Formula & Symmetry & System & Functional & Remark & Result \\
\hline
interstitial nitrogen just below the molybdenum (110) surface & - & the most weakly bound atom of an adsorbed layer of 5.3 N atoms/nm² (3 per cell), with the others left on the surface, most stable site up to 2.15 Å deep & rev-vdW-DF2 & this method missed its lab check on pure metals & energy with respect to surface-adsorbed N 1.31 eV \\
H-passivated Si(100)-2×1 surface made up of H–Si–Si–H dimers & - & band of the umbrella of CH3 bonded to N (4 modes per cell) at the reacting site after the step Si-H* + HfCp(NMe2)3 → Si-Hf(C5H5)(NMe2)2* + HNMe2, 1.2 nm² cell & DFT (PBEsol) & not checked against measurements; the product may have lower forms & IR intensity per cell with the field normal to the surface 3.0 km/mol \\
intermediate in the aqueous oxidation of the Si-Si bond of SiH(OH)2-SiH3 (a cluster model of silicon) by H2O2 & - & 3 further explicit waters, etchant at 1 mol/L, multistep oxidation; at this point: adduct & B3LYP-D4/C-PCM & - & r(Si–Si_leaving) 2.359 Å \\
amorphous InGaZnO4 with 6.9 OH per 100 Å² of surface & - & reaction HfCl4 → HfCl3* + Cl* at a full inhibitor layer of aniline (bound by aniline + OH* → C6H6N* + H2O; 4.3 per nm²), less one molecule per cell,, 1.16 nm² cell & r²SCAN+rVV10 & not checked against measurements; from a constrained structure, not a true saddle; one patch of a glass that a learned potential made; the slab has a lower form & ETS − E(separated reactants) -0.57 eV; activation barrier relative to the adsorbed state 0.69 eV; shift of the transition-state energy by the inhibitor, inhibited less uninhibited surface, each at its best site 1.28 eV \\
clean Si0.5Ge0.5(001)-2×1 & - & band of the rock of AsH2 bonded to Si (one mode per cell) at the reacting site after the step AsH3(g) → AsH2* + H* (at the two atoms of one dimer (bare Si and bare Si)), 2.5 nm² cell & r²SCAN+rVV10 & the product may have lower forms & harmonic frequency ω 631 cm^-1; vibrational wavenumber in the harmonic approximation with hydrogen exchanged for deuterium 464 cm^-1 \\
single Ga atom on freestanding 1T-PtSe2 monolayer with one Se vacancy in the top Se layer & - & where it lands from below & r²SCAN+rVV10 & - & Bader charge of Ga 0.57 e; local magnetic moment on the Ga atom from Hirshfeld partitioning 0.00 μ_B; net spin moment 1 μ_B; r_min(Ga–Se) 2.72 Å; r_min(Ga–Pt) 2.88 Å \\
monoclinic HfO2 & P21/c & interstitial B, charge +2, spin 1/2, about C1 symmetry, nucleus: O with 4 Hf at 2.11 to 2.26 Å, 3.01 Å from the atom with the most spin & PBEsol on HSE06 geometries & this charge is never the stable one & isotropic hyperfine interaction with the oxygen-17 nucleus -12.1 MHz; anisotropic part b of the ¹⁷O hyperfine interaction (A∥ = a_iso + 2b) -6.87 MHz; ¹⁷O nuclear quadrupole coupling e²Qq/h 0.48 MHz; ∫(ρ↑ − ρ↓) dV over the atom's Voronoi cell 0.057 electrons \\
slab model of the monoclinic ZrO2 (010) surface (P21/c, free-standing, 6 cation layers) & - & with 2 NH3 taken up on each face per 27 Å² cell & HSE06 on r²SCAN+rVV10 geometries & not checked against measurements & surface formation energy (mean of both faces, relative to the crystal and free NH3 at 0 K) 0.8 J/m^2; energy with respect to the bulk monoclinic (P21/c) phase and isolated NH3 at 0 K 211.4 meV per cation; binding energy per adsorbed NH3 relative to the pristine film (negative for favorable binding) -0.450 eV \\
SiBr4 adsorbed on Si-terminated tetragonal WSi2(112) & - & - & optB88-vdW//rev-vdW-DF2 & the same calculation in rev-vdW-DF2 missed its lab check & energy of adsorption (negative = exothermic) -0.65 eV; energy of formation from HBr(g), SiH4(g) and H2(g) -3.73 eV \\
Ru & P63/mmc & cleavage through a sheet of Si on Ru sites in the (0001) plane, 3.95 Si per nm² or 1 per 4 primitive cells of the plane, neutral cell, cut between atomic planes 2.13 Å apart & r2SCAN meta-GGA & - & rigid-body separation energy E_sep at a crack opening of 0.25 Å 0.455 J/m^2; rigid-body separation energy E_sep at a crack opening of 0.45 Å 1.146 J/m^2; rigid-body separation energy E_sep at a crack opening of 0.65 Å 1.864 J/m^2; rigid-body separation energy E_sep at a crack opening of 0.9 Å 2.675 J/m^2; rigid-body separation energy E_sep at a crack opening of 1.4 Å 3.860 J/m^2; rigid-body separation energy E_sep at a crack opening of 2.2 Å 4.763 J/m^2 \\
gaseous MoO2 & - & name: molybdenum dioxide & r²SCAN-D4//ωB97X-D3(BJ) & - & IP_ad 8.65 eV \\
Nb adatom on substrate-free graphene with a V2 (divacancy) defect & - & where it lands & r²SCAN+rVV10 & this method missed its lab check & normal distance to the central plane of the 2D layer 0.93 Å \\
a-Si3N4 with 4.3 NH2/nm² and 4.3 NH/nm² & - & reaction Mo(MeCp)(CO)2(NO) → Mo(MeCp)(CO)(NO)* + CO (Mo(MeCp)(CO)2(NO) = dicarbonyl(methylcyclopentadienyl)(nitrosyl)molybdenum) at a full inhibitor layer of acetic acid (bound by AcOH + NH2* → C2H3O2* + NH3; 4.3 per nm²), less one molecule per cell,, 1.16 nm² cell, gas at 10 Pa & transition-state theory on HSE06-D3(BJ)//r²SCAN+rVV10 & not checked against measurements; its edge-sharing tetrahedra may be unusually reactive; one patch of a glass that a learned potential made; the slab has a lower form; with estimated vibrations & log k (base 10, k in s⁻¹) for the surface reaction from the adsorbed state at 250 °C -6.8 \\
gas-phase reaction [Ga(NMe2)3]2 → 2 Ga(NMe2)3 & - & - & PBE0-D3(BJ) & not checked against measurements & enthalpy of dissociation at 298 K 156.6 kJ mol⁻¹; entropy of reaction at 298 K and 1 bar 218 J/(mol K) \\
nitrogen dangling bond with two Ga and one Al back-bond neighbors near the interface between Al2O3 and Al0.25Ga0.75N(0001) & - & 1.1 Å into the Al0.25Ga0.75N from interface 2, the N face, (000-1), of Al0.25Ga0.75N against Al2O3, total charge 0, reaction: N-H + H′2 → N-H′ + HH′ & RPBE & one path at one site in one model; not checked against measurements & ETS − EIS 2.42 eV; ETS − EFS 2.42 eV; reaction energy ΔEr (EFS − EIS) 0.00 eV \\
fragmentation of AlI into aluminum and iodine atoms in the vapor phase & - & - & r²SCAN-D4//ωB97X-D3(BJ) & not checked against measurements & BDE at 0 K 3.66 eV \\
gaseous ZrCp2Me⁻ & - & singlet, anion of: bis(cyclopentadienyl)(methyl)zirconium & r²SCAN-D4//ωB97X-D3(BJ) & a ground state's spin is unsure & ΔE_elec(triplet − singlet) -0.10 eV \\
O vacancy in the near-interface region of SiO2 on polar-face 4H-SiC & - & 0.9 Å into the amorphous SiO2 from interface 1, the Si face, (0001), of 4H-SiC against SiO2, total charge 0, reaction: Si-Si + H2O → Si-OH + H-Si & HSE06 hybrid DFT & one path at one site in one model; the bonds that change differ from those named; an end point may not be fully relaxed; more than one step, with one saddle converged; not checked against measurements & transition-state energy relative to the isolated neutral site and gas-phase H2O 1.95 eV \\
amorphous WO3 with 4.1 OH per nm² (a model of tungsten's native oxide) & - & reaction Hf(NMe2)4 → HfC8H24N4(H2)* (in which the surface's O-H bond parts, with what it took from the surface in brackets; Hf(NMe2)4 = tetrakis(dimethylamido)hafnium) at a full inhibitor layer of trimethoxy(propyl)silane (bound by Si(nPr)(OMe)3 + H* → SiC5H13O2* + CH4O; 2.0 per nm²), less one molecule per cell,, 1.46 nm² cell & rev-vdW-DF2//r²SCAN+rVV10 & not checked against measurements; from a constrained structure, not a true saddle; one patch of a glass that a learned potential made & ETS − E(separated reactants) 2.94 eV; activation barrier relative to the adsorbed state 3.95 eV \\
In/Ta co-doped tetragonal Hf0.5Zr0.5O2 (P42/nmc) with 12.5% In and 12.5% Ta on the cation sites & - & stress-free, one quasi-random Hf12Zr12In4Ta4O64 cell & r²SCAN+rVV10 & the tetragonal cell is distorted, and is tetragonal only on average & mass density ρ 8.408 g/cm3; effective frequency of the polar phonons 175 cm^-1 \\
α-quartz silicon(IV) oxide & - & Zr-on-Si substitution, in its lowest form at each charge & r2SCAN meta-GGA & not checked against measurements & defect relaxation volume for q = 0 22.0 Å^3; dE_f/dε for biaxial strain in the (001) plane, tension positive, q = 0 -92 meV/%; minimum ∂E_form/∂ε over orientations, uniaxial tension along [100] with lateral relaxation, charge state 0 -68 meV/%; maximum ∂E_form/∂ε over orientations, uniaxial tension along [100] with lateral relaxation, charge state 0 21 meV/% \\
an isolated pair of neutral Al and Br atoms & - & lowest electronic state found, relative to the separate atoms & scalar-relativistic LDA & not checked against measurements & two-body interaction energy at 0.2 Å separation 8643.1 eV; two-body interaction energy at 0.25 Å separation 5404.6 eV; two-body interaction energy at 0.3 Å separation 3521.8 eV; two-body interaction energy at 0.35 Å separation 2388.6 eV; two-body interaction energy at 0.4 Å separation 1687.8 eV; two-body interaction energy at 0.45 Å separation 1237.4 eV \\
tantalum trialuminide & I4/mmm & (112) facet, axes: 3.8 × 3.8 × 8.6 Å & r²SCAN+rVV10//rev-vdW-DF2 & not checked against measurements & surface formation energy 2.0 J/m^2 \\
elemental rhodium & Fm-3m & Cd substitutional & RPBE & the same calculation in PBEsol missed its lab check & defect relaxation volume 5.4 Å^3; slope of the defect formation energy versus biaxial strain in the (111) plane (tensile positive) -120 meV/%; strain coefficient of the formation energy for uniaxial stress along [100], tension positive -32 meV/% \\
aqueous equilibrium [Ce(NH2OH)(H2O)7]³⁺ ⇌ [Ce(NH2O)(H2O)6]²⁺ + H2O + H⁺ & - & ligand, in any protonation state: hydroxylamine & r²SCAN-D4/SMD//B3LYP-D4 with 12 explicit outer waters & the same calculation in ωB97M-V/SMD missed its lab check; the method's mean absolute error on like measurements is 2.6 log units; Ce's f orbital was held fixed, which can move it by several kJ/mol & −log Ka at 25 °C 4.8 \\
the reaction H2O* + O* → 2 OH* on W(110) & - & - & rev-vdW-DF2 & - & stretched O-H bond length in the TS geometry (bond breaking) 1.19 Å; H–O distance in the transition state, forming bond 1.23 Å; modulus of the imaginary harmonic frequency of the transition structure on a rigid slab 908 cm^-1; Q_ads^TS (Bader, net) -1.19 e; zero-point vibrational energy correction to the forward reaction barrier -0.10 eV \\
Σ27 (552)[1-10] symmetric tilt grain boundary in bcc Ta & - & - & PBEsol + Landauer transport & the same calculation in r2SCAN missed its lab check; may depend on the cell's size & AR 0.804 fΩ m²; average electron reflection coefficient 58.6 %; Landauer conductance per unit area 0.7288 ×10¹⁵ S/m² \\
the aqueous cleavage of the Si-O bond of Si(CH3)3-OSi(OH)3 (a cluster model of a silylated oxide or low-k film) by two HF & - & 3 further explicit waters, etchant at 1 mol/L, its parts already together, direct path with no adduct & r²SCAN-D4/SMD//B3LYP-D4 & this method missed its lab check & Gibbs free energy of the reactant complex relative to the separated reactants at 25 °C 20.3 kJ mol⁻¹; Gibbs energy at 25 °C of the activated complex (formation of Si–F, rupture of Si–O, 5 hydrogen transfers) taking the separated reactants as zero 86.8 kJ mol⁻¹; free energy of the product complex with respect to the isolated reactants at 25 °C 10.0 kJ mol⁻¹ \\
B2 ruthenium monoaluminide & - & averaged over orientations, single crystal with fully diffuse surfaces & r²SCAN + a Boltzmann size-effect model & not checked against measurements; its bulk resistivity comes from a calculation that missed its lab check & square-wire resistivity at 295 K and 5 nm linewidth 18.1 μΩ cm; square-wire resistivity at 295 K and 10 nm linewidth 12.3 μΩ cm; square-wire resistivity at 295 K and 20 nm linewidth 9.34 μΩ cm; square-wire resistivity at 295 K and 50 nm linewidth 7.67 μΩ cm \\
moly disilicide & - & step edge parallel to [1-11] between (110) terraces, C11b structure, unreconstructed, one layer high, from the vicinal (3 2 -1) surface with terraces 9.8 Å wide, second lowest-energy edge termination in PBEsol at midway chemical potentials, whose least coordinated atom is Si with 5 neighbours, with 1 more Si atom per period than the crystal and its terraces would have, mean over the Mo atoms with 8 neighbours within 3.13 Å & DFT (PBEsol) & - & z − z_bulk (z along the outward normal of the vicinal surface) -0.11 Å; average relative bond-length change Δd/d_bulk -1.2 %; centroid of the occupied d-projected DOS with respect to EF -2.35 eV \\
CNH2 adsorbed on HfN(100) exposing both Hf and N atoms & - & - & rev-vdW-DF2 & the program warned about an electronic state & closest C(ads)–N(surf) contact 1.46 Å; closest C(ads)–Hf(surf) contact 2.35 Å; closest N(ads)–Hf(surf) contact 2.42 Å; carbon–nitrogen bond length in the adsorbate 1.53 Å; maximum N-H bond length within the adsorbate 1.03 Å \\
tantalum disilicide & P6_222 & Au-on-Ta substitution & RPBE on r²SCAN geometries & not checked against measurements & solution energy of Au relative to bulk Au and bulk Ta 3.62 eV \\